Simulation summary

[HSE06+D3] Bi2TeS2 (R3m, rhombohedral): volume per atom = 27 Å3/atom
[r2SCAN meta-GGA] NbS2Br2 (C2/m, monoclinic): hole effective mass in the heaviest direction = 9.54 m0, splitting between the top two valence bands at the VBM = 1.12 eV, closest approach in energy of the next band to the lowest conduction band in the vicinity of the CBM = 0.49 eV, minimum energy spacing between the highest and second-highest valence bands near the band edge = 0.78 eV, ⟨m_h*⟩ parallel to the layers (r²SCAN) = 4.13 m0
[r²SCAN+rVV10] RhCuTe2 (P-3m1, trigonal): E_f = -0.3 eV per atom
[Boltzmann equation in r²SCAN] anatase (TiO2), temperature: 300, grain: 20: mean κ_lat at T = 300 K obtained by solving the phonon Boltzmann equation with r2SCAN force constants = 10.41 W/(m K), smallest eigenvalue of the κ_L tensor at 300 K (r2SCAN-BTE) = 7.29 W/(m K), max/min LTC anisotropy at 300 K (DFT-r2SCAN + BTE) = 1.64, mean relative phonon linewidth at 300 K (BTE, r2SCAN) = 3.8 %, wave-like tunneling fraction of the lattice thermal conductivity at 300 K from the Boltzmann transport equation with r2SCAN = 6 %, phonon thermal conductivity for 20 nm grains at 300 K calculated with r2SCAN = 5.3 W/(m K) [measured: TiO2 (anatase, I41/amd): thermal conductivity 5.7 W/(m K) (300 nm polycrystalline sputtered film, through-thickness, electrical conductivity below 3 S/m, pulsed light heating thermoreflectance)]
[r²SCAN+rVV10] SnZnSe2 (R3m, rhombohedral) (remark: without LO-TO splitting): highest optical phonon frequency at Γ = 212 cm⁻¹
[derived from a calculation of effective masses (r²SCAN on HSE06+D3's structure, without spin-orbit coupling)] SnGeI4 (P2/m): ⟨m_h*⟩ parallel to the layers (r²SCAN) = 0.86 m0
[HSE06 hybrid DFT] K2NbSbO6 (I4/mmm): calculated direct band gap = 3.81 eV, ρ = 5.17 g/cm^3
[r²SCAN+rVV10] Rh2Ca (Fd-3m, cubic): ρ = 7.83 g/cm^3, signed distance to the hull of all other phases (positive above) = 8 meV atom⁻¹, cohesive energy = 5.04 eV per atom, density of states at the Fermi energy = 1.12 per eV per atom
[r2SCAN meta-GGA] Zr2PtN2 (I4/mmm, tetragonal): calculated energy gap = 0.0 eV
[r²SCAN+rVV10] half-Heusler IrZrSb: hole effective mass in the heaviest direction = 0.59 m0, splitting between the top two valence bands at the VBM = 0.00 eV, closest approach in energy of the next band to the lowest conduction band in the vicinity of the CBM = 0.11 eV, minimum energy spacing between the highest and second-highest valence bands near the band edge = 0.00 eV, mean effective mass m* of the heavier charge carrier = 0.59 m0
[r²SCAN+rVV10] SnCaAsBr3 (R3m, rhombohedral): ρ = 4.08 g/cm^3, cohesive energy = 3.51 eV per atom
[a calculation of the electrons' pair interaction (RPA screening on LDA's bands)] LiPdTl2 (Fm-3m): electron-electron repulsion parameter μ = 0.18
[at 0 K, the Pockels tensor] LiCa2ScO4 (I4/mmm): maximum r_ij^S = 0.00 pm/V, highest ratio of constant-strain n³r to relative permittivity along the field = 0.00 pm/V, clamped (n³r)_max = 0.0 pm/V
[r2SCAN meta-GGA] TlF (F-43m, cubic): ion-clamped dielectric constant = 3.32
[r2SCAN meta-GGA] RuMg2H6 (I4/m, tetragonal): ρ = 3.56 g/cm^3, cohesive energy = 3.04 eV per atom
[r2SCAN meta-GGA] V2AlCoO8 (P2, monoclinic): static dielectric constant ε_0 = 75